the gas-phase dissociation Cu(nacnac)(CO)⁻ → Cu(CO) + nacnac⁻, nacnac: N,N'-dimethyl-2,4-pentanediiminato / ωB97M-V//ωB97X-D3(BJ) (remark: not checked against measurements; more diffuse functions might bind the anion more; the ion is at best metastable) / E_diss at 0 K: 2.43 eV
Si3Cl8⁺ → SiCl3⁺ + Si(SiCl3)Cl2 (gas phase), parent molecule: octachlorotrisilane / ωB97M-V//ωB97X-D3(BJ) (remark: not checked against measurements) / E_diss at 0 K: 1.63 eV
SH elimination from gaseous Ge(SH)4⁺ yielding Ge(SH)3⁺ / ωB97M-V//ωB97X-D3(BJ) (remark: not checked against measurements) / E_diss at 0 K: 1.03 eV
the gas-phase dissociation As(O)H⁺ (rearranged) → AsH⁺ + O / ωB97M-V//ωB97X-D3(BJ) (remark: not checked against measurements) / E_diss at 0 K: 5.95 eV
gas-phase dissociation ReO2Me⁺ → ReO2 + CH3⁺ / ωB97M-V//ωB97X-D3(BJ) (remark: not checked against measurements) / E_diss at 0 K: 4.14 eV
gas-phase dissociation ZnCl2(PMe3)⁻ → ZnCl(PMe3)⁻ (as loosely held pieces) + Cl / ωB97M-V//ωB97X-D3(BJ) (remark: not checked against measurements) / E_diss at 0 K: 3.39 eV
gas-phase dissociation Ir(EtCp)2⁺ → Ir(EtCp)⁺ + EtCp / ωB97M-V//ωB97X-D3(BJ) (remark: not checked against measurements) / E_diss at 0 K: 7.04 eV
gas-phase fragmentation of the TaI4⁻ anion to I⁻ and neutral TaI3 / ωB97M-V//ωB97X-D3(BJ) (remark: not checked against measurements; a ground state's spin is unsure) / E_diss at 0 K: 2.66 eV
the gas-phase dissociation W(C2H4)(CO)5⁺ → W(CO)5 + C2H4⁺ / ωB97M-V//ωB97X-D3(BJ) (remark: not checked against measurements; far from the other functionals) / E_diss at 0 K: 4.20 eV
gas-phase fragmentation of the TeF6⁻ anion to F⁻ and neutral TeF5 / ωB97M-V//ωB97X-D3(BJ) (remark: not checked against measurements) / E_diss at 0 K: 4.03 eV
gas-phase dissociation GaMePh⁺ → GaMe + Ph⁺ / ωB97M-V//ωB97X-D3(BJ) (remark: not checked against measurements) / E_diss at 0 K: 4.10 eV
gas-phase dissociation SeCl(OiPr)⁺ → Se(OiPr)⁺ + Cl / ωB97M-V//ωB97X-D3(BJ) (remark: not checked against measurements; the ion is at best metastable) / E_diss at 0 K: 2.58 eV
the gas-phase dissociation TiCl3(O2CH)⁺ (rearranged) → TiCl2(O2CH) + Cl⁺ / ωB97M-V//ωB97X-D3(BJ) (remark: not checked against measurements) / E_diss at 0 K: 5.38 eV
RuH(PF3)2⁺ → H⁺ + Ru(PF3)2 in the gas phase / ωB97M-V//ωB97X-D3(BJ) (remark: not checked against measurements; a ground state's spin is unsure) / E_diss at 0 K: 9.13 eV
SiHFClBr⁺ → F⁺ + SiHClBr in the gas phase / ωB97M-V//ωB97X-D3(BJ) (remark: not checked against measurements) / E_diss at 0 K: 13.10 eV
the gas-phase dissociation Se(NH2)2⁺ → Se(NH2) + NH2⁺ / ωB97M-V//ωB97X-D3(BJ) (remark: not checked against measurements) / E_diss at 0 K: 5.39 eV
gas-phase dissociation AlCl3(SMe2)⁻ (in loosely held pieces) → AlCl3⁻ + Me2S / ωB97M-V//ωB97X-D3(BJ) (remark: not checked against measurements) / E_diss at 0 K: 1.11 eV
F⁺ formation from GaF⁺ by Ga loss in the gas phase / ωB97M-V//ωB97X-D3(BJ) (remark: not checked against measurements) / E_diss at 0 K: 12.77 eV
the gas-phase dissociation YH(OEt)2⁻ → Y(OEt)2 + H⁻ / ωB97M-V//ωB97X-D3(BJ) (remark: not checked against measurements) / E_diss at 0 K: 2.70 eV
gas-phase fragmentation of the GaHCl⁻ anion to Cl⁻ and neutral GaH / ωB97M-V//ωB97X-D3(BJ) (remark: not checked against measurements) / E_diss at 0 K: 1.28 eV
AsI2⁺ → I⁺ + AsI in the gas phase / ωB97M-V//ωB97X-D3(BJ) (remark: not checked against measurements) / E_diss at 0 K: 4.07 eV
Si(NH2)2⁺ → NH2⁺ + Si(NH2) (gas phase) / ωB97M-V//ωB97X-D3(BJ) (remark: not checked against measurements) / E_diss at 0 K: 7.16 eV
gas-phase dissociation RuCpH(CO)2⁻ → RuCpH(CO)⁻ + CO / ωB97M-V//ωB97X-D3(BJ) (remark: not checked against measurements; the ion is at best metastable; a dipole-bound anion wouldn't show in this basis) / E_diss at 0 K: 0.83 eV
bond cleavage in isolated HfCl⁻ to give Hf + Cl⁻ / ωB97M-V//ωB97X-D3(BJ) (remark: not checked against measurements; includes a large, rough spin-orbit shift; an atom's spin-orbit lowering may be too small) / E_diss at 0 K: 1.82 eV
gas-phase elimination of atomic fluorine from OsOF4⁺ yielding OsOF3⁺ / ωB97M-V//ωB97X-D3(BJ) (remark: not checked against measurements; far from the other functionals) / E_diss at 0 K: 3.12 eV
gas-phase dissociation MoCl3(NMe2)⁺ → MoCl2(NMe2)⁺ + Cl / ωB97M-V//ωB97X-D3(BJ) (remark: not checked against measurements) / E_diss at 0 K: 3.47 eV
gas-phase fragmentation of the GeH3(CF3)⁻ anion to H⁻ and neutral GeH2(CF3) / ωB97M-V//ωB97X-D3(BJ) (remark: not checked against measurements; the ion is at best metastable) / E_diss at 0 K: 2.49 eV
gas-phase elimination of atomic fluorine from WF5(OH)⁺ yielding WF4(OH)⁺ / ωB97M-V//ωB97X-D3(BJ) (remark: not checked against measurements) / E_diss at 0 K: 1.37 eV
gas-phase dissociation Ni(NMe2)2⁺ → Ni(NMe2) + NMe2⁺ / ωB97M-V//ωB97X-D3(BJ) (remark: not checked against measurements; a ground state's spin is unsure; spin-contaminated; the ion is taken intact, though it has a lower isomer) / E_diss at 0 K: 4.86 eV
dissociation of isolated CI⁻ to the C⁻ + I limit / ωB97M-V//ωB97X-D3(BJ) (remark: not checked against measurements) / E_diss at 0 K: 2.99 eV
COF2⁺ → O⁺ + CF2 in the gas phase / ωB97M-V//ωB97X-D3(BJ) (remark: not checked against measurements) / E_diss at 0 K: 7.71 eV
the gas-phase dissociation IrCl2Br⁻ → IrClBr + Cl⁻ / ωB97M-V//ωB97X-D3(BJ) (remark: not checked against measurements; a ground state's spin is unsure) / E_diss at 0 K: 2.36 eV